DFT results

- VO(OH)(H₂O)₄⁺ (aq), distorted Oh, 2S+1 = 2: ωB97M-V/SMD//B3LYP-D4 with no outer waters Wiberg bond index for V–O(oxido) 2.03, WBI(V–OH) 0.71, smallest V–O(water) Wiberg bond index (WBI) 0.14, max Wiberg BO for V–aqua bonds 0.32
- VO₂(H₂O)₄⁺ (aq), distorted octahedron, spin multiplicity 1: ωB97M-V/SMD//B3LYP-D4 with no outer waters Wiberg bond index for V–O(oxido) 1.93, smallest V–O(water) Wiberg bond index (WBI) 0.18, max Wiberg BO for V–aqua bonds 0.34